DFT results

WC predicts that calcium aluminum niobium oxide (Ca2AlNbO6) (Fm-3m) has an effective mass of electrons of 0.76 m_0.
PET-OMat-S (machine-learned potential) predicts that Ag5Au3 (Amm2) has a volume per atom of 17.8 Å3/atom.
PET-OMat-S (machine-learned potential) gives TiFe3Cd2 intermetallic (P4/mmm) a C44 of 64.86 GPa, a polycrystalline Poisson's ratio ν (Hill average) of 0.326, a longitudinal sound speed in the polycrystalline material of 4.125 km/s, a transverse sound velocity vt of the polycrystalline aggregate of 2.096 km/s and an elastic Debye temperature θD of 281.3 K.
MACE-MPA-0 (machine-learned potential) predicts that niobium silicide (Nb7Si) (I4/mmm) has a volume per atom of 17.4 Å3/atom.
r²SCAN gives KGaGeO4 (I-4) (I-4 order with 100% unlike pairs) a unit-cell parameter a of 5.499 Å, a unit cell dimension c of 7.456 Å, a mass density of 3.615 g/cm3 and a nearest-neighbor distance averaged over all atoms of 1.903 Å.
r²SCAN gives Ga2Al2NP3 (Cm) a computed band gap of 0.69 eV.
PET-OMat-S (machine-learned potential) gives barium platinum bismuth antimonide (BaPt2BiSb) (P2_1/m) a volume per atom of 25.9 Å3/atom.
MS-PBEl predicts that Nb4Mo3Ru2 intermetallic (P-3m1) has an electronic DOS in a window of about ±0.2 eV centered on the Fermi energy of 0.604 states/eV per atom.
GGA-PBEsol predicts that Co2NiIn2 intermetallic (R3m) has a volume per atom of 14.2 Å3/atom.
r²SCAN+SOC predicts that Ca5Mg4Al (P4/mmm) has a volume per atom of 30.1 Å3/atom.
r²SCAN gives MnAu3Ga intermetallic (P2_1/m) (spins alternating (010) planes) an electronic DOS in a window of about ±0.2 eV centered on the Fermi energy of 0.272 states/eV per atom and a maximum site-projected spin moment of 4.124 Bohr magnetons.
GGA-PBEsol predicts that strontium orthogermanate (Fddd) (+1.6% uniaxial strain along [100]) (remark: doubtful) has a directionally averaged hole effective mass (harmonic mean) of 1.857 m_0.